DFT results

C9Fe3O9Te2 (P-1), at 1 GPa | rVV10 (remark: doubtful) | hole effective mass mh* harmonically averaged over directions 5.013 m₀
CdHgS2 (Pna21), -0.75% biaxial strain in the (001) plane | r2SCAN+SOC | hole effective mass mh* harmonically averaged over directions 0.336 m₀
GeHfO3 (Pm-3m), 3 GPa | BLYP (remark: doubtful) | hole effective mass mh* harmonically averaged over directions 1.633 m₀
Sc2Se3 (Fddd), +1.5% strain applied along the [001] axis | LDA | hole effective mass mh* harmonically averaged over directions 0.333 m₀
PSF3 (Pmn21), at 8 GPa | AK13 | hole effective mass mh* harmonically averaged over directions 2.051 m₀
CClN (Pmmn), 1.5 GPa | PBEsol+D3(BJ) (remark: doubtful) | hole effective mass mh* harmonically averaged over directions 2.184 m₀
Ba3MgTa2S9 (P-3m1) | mBJ | hole effective mass mh* harmonically averaged over directions 0.667 m₀
La2YIn3S6 (C2/m) | optB88-vdW | hole effective mass mh* harmonically averaged over directions 0.366 m₀
Zn2Sc3AlO8 (R-3m) | revTPSS | hole effective mass mh* harmonically averaged over directions 0.943 m₀
MgIn2Se2Te2 (C2) | SCAN | hole effective mass mh* harmonically averaged over directions 0.303 m₀
CaSi2O5 (Cmcm) | r2SCAN (remark: doubtful) | hole effective mass mh* harmonically averaged over directions 1.591 m₀
Ba3AsClBr2 (P4/mmm) | TM | hole effective mass mh* harmonically averaged over directions 0.359 m₀
Sr2ZrTiN4 (P4mm) | PBEsol | hole effective mass mh* harmonically averaged over directions 0.474 m₀
Sn2SeO5 (P-421c) | r2SCAN | hole effective mass mh* harmonically averaged over directions 1.817 m₀
Sc5InN6 (P2/m) | r2SCAN | hole effective mass mh* harmonically averaged over directions 0.473 m₀
NaCdCl3 (R-3) | HLE17 (remark: doubtful) | hole effective mass mh* harmonically averaged over directions 2.724 m₀
Bi2O3 (P-421c) | MN12-L (remark: doubtful) | hole effective mass mh* harmonically averaged over directions 2.705 m₀
AlSiO3 (P-31m), ε_biax = +1% in the (0001) plane | vdW-DF2 | hole effective mass mh* harmonically averaged over directions 0.946 m₀ | strain energy per atom 2.661 meV atom⁻¹ | half-trace of the in-plane stress tensor (compression negative) 3.514 GPa
Ca2PbO4 (I4/mmm), in the Ca2ZrO4 lattice | MGGAC | hole effective mass mh* harmonically averaged over directions 0.622 m₀
SnTiO4 (Cc) | r2SCAN (remark: doubtful) | hole effective mass mh* harmonically averaged over directions 4.556 m₀
BaCaNH (P6_3mc) | LDA | hole effective mass mh* harmonically averaged over directions 1.804 m₀
Rb2GeBr2I2 (I4/mmm) | PBEsol | hole effective mass mh* harmonically averaged over directions 0.147 m₀
NaBaHgBi (F-43m) | LMBJ | hole effective mass mh* harmonically averaged over directions 0.779 m₀
beta-TeO2 (Pbca), (001) in-plane biaxial strain of -4.5%, no out-of-plane cell relaxation | rev-vdW-DF2 | hole effective mass mh* harmonically averaged over directions 0.812 m₀ | strain energy per atom 27.05 meV atom⁻¹ | half-trace of the in-plane stress tensor (compression negative) -6.752 GPa